Simulation summary

| Crystal | Symmetry | Method | Result |
|---|---|---|---|
| tetragonal In₅Ag₃Ba₂ | P4̄m2 | r²SCAN | bare Drude plasma energy 4.24 eV; unscreened plasma energy (minimum over polarisation directions) 2.57 eV; lowest-energy plasmon 9.68 eV; localised surface plasmon Q factor (−ε1/ε2) for 633 nm light 0.31; solar absorptance of an opaque sample 36 %; luminous transmittance T_lum for a 10 nm thin film 26 % |
| cubic AgFe₄Ta | F4̄3m | r²SCAN | DOS at the Fermi level (SOC included) 1.13 per eV per atom |
| rhombohedral CuAg₃F₆ | R3̄ | r²SCAN | formation energy per atom -1.42 eV/atom |
| monoclinic InY₆Se₃S₂ | C2/m | r²SCAN | width of the hyperbolic region 0.00 eV; average imaginary part of the interband relative permittivity (800–2500 nm) 21 |
| Ca3PtSn3Bi2 | P-62m | r2SCAN+rVV10 | avg. Bader charge (Ca) 1.39 e; avg. Bader charge (Pt) -1.44 e; avg. Bader charge (Sn) -0.13 e; avg. Bader charge (Bi) -1.18 e |
| monoclinic NaNi₂(SeO₄)₂(OH)·H₂O | Cm | r2SCAN+U | Vzz(Na) -0.94 ×10²¹ V/m²; EFG asymmetry (Na) 0.73; modulus of the sodium nuclear quadrupole coupling e²Qq/h 2.35 MHz; highest zero-field quadrupole resonance frequency of the Na nuclei 1.28 MHz; Vzz(Ni) -5.72 ×10²¹ V/m²; EFG asymmetry (Ni) 0.69 |
| triclinic Mg₂As₂O₅ | P1̄ | r²SCAN | 45 component of the elastic stiffness tensor in Voigt notation -3.5 GPa; 46 component of the elastic stiffness tensor in Voigt notation -0.8 GPa; 56 component of the elastic stiffness tensor in Voigt notation -5.9 GPa |
| TiPd4Au5 | P-1 | r²SCAN | first-neighbor distance r(Ti–Pd) 2.70 Å; first-neighbor distance r(Pd–Au) 2.78 Å; Au–Au nearest-neighbor distance 2.79 Å |
| triclinic C₄H₄ON₂S | P1̄ | r2SCAN+rVV10 shifted to the HSE06 gap | refractive index at 589 nm in a direction 38° from the a axis 1.58; principal refractive index at 589 nm (34° from b) 1.99; refractive index at 39° from [001] at a wavelength of 589 nm 2.26 |
| KLiPaSe3 | Cmcm | r2SCAN+rVV10 | first-neighbor distance r(Li–Se) 2.51 Å; first-neighbor distance r(Pa–Se) 2.87 Å; first-neighbor distance r(K–Se) 3.31 Å |
| rhombohedral Au₃Pd₃Y | R3̄ | r²SCAN | Im ε_inter at ħω = 3 eV 12; Im ε_inter at ħω = 5 eV 7.1 |
| orthorhombic Sn₂GaMnS₅ | Cmc2₁ | r2SCAN+rVV10 | first-neighbor distance r(Ga–S) 2.26 Å; first-neighbor distance r(Mn–S) 2.41 Å; first-neighbor distance r(Sn–S) 2.60 Å |
| tetragonal BeNa₂GeSe₄ | I4̄ | r2SCAN with spin–orbit coupling | spin-orbit-induced spin splitting in the valence band 10 meV; valence-band spin-splitting coefficient α 0.17 eV Å; CB spin splitting 0.00 meV; SOC-induced spin-splitting parameter α (conduction band) 0.06 eV Å |
| rhombohedral TiNp₃Li₃S₈ | R3̄m | r²SCAN | magnetization M 0.80 μB/atom |
| K3Np2O7 | P-1 | r2SCAN+U | mean K Bader volume 19.5 Å3; mean Np Bader volume 14.6 Å3; mean O Bader volume 16.1 Å3 |
| orthorhombic In₉Sr₃Ge₂ | Immm | r²SCAN | avg. Bader charge (Sr) 1.36 e; avg. Bader charge (In) -0.31 e; avg. Bader charge (Ge) -0.65 e |